orthorhombic Cu2GeSe3; r2SCAN; 3d-projected local density of states at the Fermi level per eV per copper atom: 0.11; 4s-projected local density of states at the Fermi level per eV per germanium atom: 0.044; 4p-projected local density of states at the Fermi level per eV per germanium atom: 0.060; 4p-projected local density of states at the Fermi level per eV per selenium atom: 0.11
La2EuSi2 in P4/mbm; r2SCAN; 5d-projected local density of states at the Fermi level per eV per lanthanum atom: 0.80; 4f-projected local density of states at the Fermi level per eV per lanthanum atom: 0.060; 5d-projected local density of states at the Fermi level per eV per europium atom: 0.63; 4f-projected local density of states at the Fermi level per eV per europium atom: 0.46; 3p-projected local density of states at the Fermi level per eV per silicon atom: 0.17
Mo6V in R-3m; r2SCAN; 3d-projected local density of states at the Fermi level per eV per vanadium atom: 0.62; 4d-projected local density of states at the Fermi level per eV per molybdenum atom: 0.39
In9Pt2Ba in P6/mmm; r2SCAN; 5d-projected local density of states at the Fermi level per eV per barium atom: 0.46; 5d-projected local density of states at the Fermi level per eV per platinum atom: 0.29; 5s-projected local density of states at the Fermi level per eV per indium atom: 0.17; 5p-projected local density of states at the Fermi level per eV per indium atom: 0.22
Ga3CuTi2 in Fmmm; r2SCAN; 3d-projected local density of states at the Fermi level per eV per titanium atom: 0.74; 3d-projected local density of states at the Fermi level per eV per copper atom: 0.11; 4s-projected local density of states at the Fermi level per eV per gallium atom: 0.011; 4p-projected local density of states at the Fermi level per eV per gallium atom: 0.090
Ta2P in Pnnm; r2SCAN; 5d-projected local density of states at the Fermi level per eV per tantalum atom: 0.50; 3p-projected local density of states at the Fermi level per eV per phosphorus atom: 0.075
In2PdCo2Sc5 in P4/mbm; r2SCAN; 3d-projected local density of states at the Fermi level per eV per scandium atom: 0.61; 3d-projected local density of states at the Fermi level per eV per cobalt atom: 0.41; 4d-projected local density of states at the Fermi level per eV per palladium atom: 0.077; 5s-projected local density of states at the Fermi level per eV per indium atom: 0.040; 5p-projected local density of states at the Fermi level per eV per indium atom: 0.26
La4Ni3Si in Pmm2; r2SCAN; 5d-projected local density of states at the Fermi level per eV per lanthanum atom: 0.89; 4f-projected local density of states at the Fermi level per eV per lanthanum atom: 0.076; 3d-projected local density of states at the Fermi level per eV per nickel atom: 0.50; 3p-projected local density of states at the Fermi level per eV per silicon atom: 0.26
Ga6CuMg2 in C2/m; r2SCAN; 3d-projected local density of states at the Fermi level per eV per copper atom: 0.10; 4s-projected local density of states at the Fermi level per eV per gallium atom: 0.10; 4p-projected local density of states at the Fermi level per eV per gallium atom: 0.31
Hf4NS5 in C2/m; r2SCAN; 5d-projected local density of states at the Fermi level per eV per hafnium atom: 0.40; 2p-projected local density of states at the Fermi level per eV per nitrogen atom: 0.029; 3p-projected local density of states at the Fermi level per eV per sulfur atom: 0.090
La2Mg5 in Ibam; r2SCAN; 5d-projected local density of states at the Fermi level per eV per lanthanum atom: 0.96; 4f-projected local density of states at the Fermi level per eV per lanthanum atom: 0.082
Pd4HgF12 in I4/mmm; r2SCAN; 5d-projected local density of states at the Fermi level per eV per mercury atom: 0.002; 4d-projected local density of states at the Fermi level per eV per palladium atom: 0.24; 2p-projected local density of states at the Fermi level per eV per fluorine atom: 0.043
MnPd4Au3 in I4/mmm; r2SCAN; 3d-projected local density of states at the Fermi level per eV per manganese atom: 0.13; 4d-projected local density of states at the Fermi level per eV per palladium atom: 0.39; 5d-projected local density of states at the Fermi level per eV per gold atom: 0.11
HfFePdAl in F-43m; r2SCAN; 5d-projected local density of states at the Fermi level per eV per hafnium atom: 0.47; 3d-projected local density of states at the Fermi level per eV per iron atom: 0.76; 4d-projected local density of states at the Fermi level per eV per palladium atom: 0.19; 3p-projected local density of states at the Fermi level per eV per aluminum atom: 0.22
ordered Ca2In0.5Al0.5 in C2/c; r2SCAN; 3d-projected local density of states at the Fermi level per eV per calcium atom: 0.29; 5s-projected local density of states at the Fermi level per eV per indium atom: 0.006; 5p-projected local density of states at the Fermi level per eV per indium atom: 0.25; 3p-projected local density of states at the Fermi level per eV per aluminum atom: 0.85
Zr2Mg4Sc in I4/mmm; r2SCAN; 3d-projected local density of states at the Fermi level per eV per scandium atom: 1.82; 4d-projected local density of states at the Fermi level per eV per zirconium atom: 1.10